First-principles data

formula; symmetry; method; bulk modulus B [GPa]
Cu1 In5 Te8; P-42m, No. 111; r²SCAN+rVV10; 31